Computed values

Crystal, Case, Method, Remark, Result
Si vacancy with added 3 H near the interface of nitrided SiO2 on 4H-SiC(11-20), Δz = 2.2 Å into 4H-SiC from interface 1, HSE06, one site in one model; a nearby site is lower; a lower state of another sort isn't counted; not checked against measurements, binding energy (positive if bound) relative to 3 free H atoms (Fermi level at the CBM of 4H-SiC) 11.60 eV
V_Ga + 3H complex near the amorphous Al₂O₃/amorphous InGaZnO₄ interface, distance from interface 1 into the amorphous InGaZnO₄: 2.2 Å, r2SCAN, one site in one model; an unsure charge correction; the passivant doesn't stay bonded at the defect; the defect moves or rebonds away from this site; its depth differs with its charge; not checked against measurements, "energy released on binding 3 free H atoms, for E_F at mid-gap of amorphous InGaZnO₄ 13.36 eV; total detachment energy of 3 H to free atoms, Fermi level at the conduction band edge of amorphous InGaZnO₄ 11.55 eV"